DFT results

Formula; Symmetry; Method; Result
Au4 Ba8 Ca1; C2/m, no. 12; r²SCAN; "fractional change in magnetic moment per fractional change in volume -1.55; bulk modulus 14.3 GPa"
Ag1 Ga1 O5 Se1; C2/c, no. 15; r²SCAN; "shear modulus 31.5 GPa; Young modulus 84.7 GPa; Poisson ratio 0.34; ρ 5.66 g cm⁻³; bulk modulus 86.0 GPa; universal anisotropy 1.9"